Calculated properties

bare monoclinic ZrO2(-111), O atom (in CH3O; bonded to C, and to 2 Zr of the surface) of reacted SiMe3(OMe) (split into C3H9Si (on O) and CH3O (on Zr)), coverage 0.75 per nm² by HSE06 ΔSCF on r²SCAN+rVV10 geometries (remark: not checked against measurements; other products may be lower) => core-level O 1s binding-energy shift (relative to O bonded to C and Si in gaseous SiMe3(OMe)) -1.59 eV
Ru substituting for Al at the Σ5 (310)[001] symmetric tilt grain boundary in θ-CuAl2, 1.1 solute atoms per nm² by r²SCAN + Landauer transport (remark: this method missed its lab check on pure metals' clean boundaries; may include another fault beside the boundary; may not be converged) => specific resistance added to the clean boundary's 0.223 fΩ m², specific resistance 0.725 fΩ m², mean electron reflection probability 40.2 %, Landauer conductance per area 0.5540 ×10¹⁵ S/m²
Ta₂O₅ in the amorphous state, reaction Ta-O + CH3OH → Ta-OCH3 + H-O of one molecule with one Ta-O bond, attack on Ta bonded to 6 O, cleaving one typical 2.11 Å bond to O that links 3 Ta, at 104° and 127° to that bond by PBE0-D3(BJ) on r²SCAN+rVV10 geometries (remark: barely checked against measurements; a learned potential made the glass; other bonds change too; probably about 0.2 eV too low, to judge by coupled cluster on molecules; the search is unsure in glasses with a metal; the attacked bond doesn't fully break) => activation barrier (from the molecule's lowest state beside the bond) 0.76 eV
amorphous indium zinc oxide with an atomic In:Zn ratio of 2:1, mean spectrum of 8 random O atoms, defect-free, melt-quenched sample 6, broadened by 1 eV, energy scale aligned to the experimental peak of ZnO by LAK with a full core hole on r²SCAN geometries (remark: not checked against measurements; a learned potential made the glass) => peak cross-section of the O K-edge absorption (1st of 2 peaks) 0.96 Mb, peak cross-section of the O K-edge absorption (2nd of 2 peaks) 0.74 Mb
hexagonal lanthanum oxide (space group P-3m1, trigonal), Hf_La–v_O, charge -2, spin 3/2, on the O site with 4 La at a mean 2.39 Å, about C3v symmetry, nucleus: O with 4 La at 2.35 to 2.48 Å, 5.89 Å from the atom with the most spin by r²SCAN on HSE06 geometries (remark: the ground state is unsure; in a test radical the isotropic part was over 25% off the all-electron value) => isotropic ¹⁷O hyperfine coupling a -2.14 MHz, axial ¹⁷O hyperfine coupling b (A∥ = a + 2b) -0.21 MHz
amorphous indium zinc oxide with an atomic In:Zn ratio of 1:2, In atom (neighbours O at 2.07, 2.15, 2.17, 2.17 and 2.24 Å; nearest metal Zn at 2.85 Å; 4.38 Å from the defect) at an O vacancy with one H 2.0 Å away (charge 0; as H on metal; the missing O was bonded to 2 In and 2 Zn; the metals nearest to the vacant site are Zn at 1.9 Å, In at 2.0 Å, In at 2.2 Å, Zn at 3.0 Å and Zn at 3.3 Å) by r²SCAN (remark: not checked against measurements; a learned potential made the glass; it may ionize in a larger cell; this method's Ga and In couplings were 30 to 70% too small in two measured radicals; the isotropic part lacks core polarization; this form is never the stable one in HSE06) => isotropic ¹¹⁵In hyperfine coupling 35.6 MHz, principal ¹¹⁵In hyperfine value (smallest in size) 34.6 MHz, principal ¹¹⁵In hyperfine value (middle in size) 34.9 MHz, principal ¹¹⁵In hyperfine value (largest in size) 37.1 MHz
the reaction Si3H8* → SiH3SiH2* + SiH3* on Si-terminated NbSi2(10-12) precovered with 5.2 I per nm², 1.53 nm² cell by r²SCAN+rVV10//rev-vdW-DF2 (remark: the same calculation in rev-vdW-DF2 missed its lab check on clean surfaces' barriers; an adsorbed state may be short-lived; DFT didn't follow the whole path) => activation barrier from the adsorbed reactant 0.95 eV
hydroxylated m-HfO₂(-111) with 2.3 terminal and 2.3 bridging OH groups per nm², band of the bend of OH bonded to two Hf (the 4th highest in wavenumber of 4 such; one mode per cell) at the reacting site after the step O-H* + RuCp2 → O-Ru(C5H5)* + CpH, 1.3 nm² per periodic cell by PBEsol (remark: not checked against measurements; the product may have lower forms; rough, from few k-points) => infrared intensity (per cell, summed over both in-plane directions) 72 km/mol
polar orthorhombic (Pca21) HfO2 with Ce on 12.5% of the cation sites, (001) film at +2% biaxial strain, one quasi-random Hf28Ce4O64 cell, lowest unconstrained path found for polarization reversal in 32 formula units by r²SCAN+rVV10 (remark: not checked against measurements; the path passes a structure below both polar states) => switching barrier 17.2 meV per formula unit
wurtzite AlN (space group P63mc), Ti on Al's site next to Zr on Al's site, charge 0, spin 1, about Cs symmetry, nucleus: Ti with 4 N at 1.99 to 2.10 Å, part of the defect and with the most spin by PBEsol on HSE06 geometries (remark: transition-metal guests' couplings missed their lab check; the ground state is unsure; the orbital term is left out, and may be large) => axial ⁴⁷Ti hyperfine coupling b (A∥ = a + 2b) -3.68 MHz
H₃O⁺-mediated Si–C bond hydrolysis in Si(OH)₃–CH₃ (low-k SiCOH cluster model) in aqueous solution, reactants plus 4 explicit H2O, etchant conc. 1 M, dissociative mechanism by DLPNO-CCSD(T)/CBS//B3LYP-D4 plus ωB97M-V/SMD solvation (remark: this method missed its lab check; a structure keeps a stray imaginary mode; probably too high, as the hydronium must stay beside the bond) => Gibbs energy of the first transition state relative to the separated reactants (Si-C breaks and H transfer, 25 °C) 175.5 kJ/mol
bare GaP(110), reaction Te (adatom) + P (top layer) → Te (top layer) + P (adatom) (an adatom's exchange into the top layer), in-plane supercell area 1.25 nm² by rev-vdW-DF2//r²SCAN+rVV10 (remark: not checked against measurements) => activation barrier (largest rise from a minimum to a saddle) 0.92 eV, reverse barrier (largest rise from a minimum to a saddle) 0.47 eV